Calculated properties

monoclinic Ag2CO3, +1.5% [100] uniaxial strain; hybrid DFT (HSE06); calculated energy gap 1.90 eV [lab value: unstrained Ag2CO3 (monoclinic, P21/m): band gap 2.5 eV]
O8TiW2 [#164], lattice fixed to that of ZrW2O8; DFT (LDA); calculated energy gap 2.33 eV
Fe3Ge [Fm-3m], +0.5% uniaxial strain along [111]; MACE-MPA-0 (machine-learned potential); E_strain 0.267 meV atom⁻¹; uniaxial stress σ (positive in tension) 1.425 GPa
CoRuSi3W [#25]; DFT (PBEsol); E_f -0.30 eV/atom
Pd2Si2TiZr [#160], +2.4% (11-20) biaxial strain, out-of-plane dimension fixed; hybrid DFT (HSE06); E_onset (α = 10 μm⁻¹) 1.895 eV; reflectivity at 589 nm 51.35 %; refractive index at a wavelength of 589 nm 5.608; imaginary refractive index (589 nm) 1.561; refractive index at a wavelength of 193 nm 2.085; imaginary refractive index (193 nm) 2.286
ordered As2S1.5Te1.5 [#8]; rev-vdW-DF2; E_f -0.08 eV/atom
TbCu4Au [F-43m]; DFT (PBEsol); volume 14.4 A^3/atom
Cr4Se8Zr [#164], AFM, alternating (10-10) planes; DFT (PBEsol); volume 19.3 A^3/atom
CaGaPd [#14], +2% (100) biaxial strain; DFT (PBEsol); D(E) averaged from about 0.4 eV below to about 0.4 eV above E_F 0.419 states/eV per atom; E_strain 3.987 meV atom⁻¹; avg. in-plane stress (+ = tension) 1.521 GPa
CdI6Mg2 [#12]; MACE-MPA-0+D3(BJ) (machine-learned potential); lowest zone-centre optic mode frequency (negative when imaginary) 35.80 cm⁻¹
Sr2SnTe3 [P-3m1]; DFT (LDA); electron band mass 0.21 mₑ
Ga2Ti3 [#127]; DFT (LDA); D(E) averaged from about 0.2 eV below to about 0.2 eV above E_F 1.218 states/eV per atom; Voigt–Reuss–Hill shear modulus 65.32 GPa; E_Hill 169.4 GPa; stiffness matrix element C11 242.6 GPa; stiffness matrix element C12 64.18 GPa; stiffness matrix element C13 126.9 GPa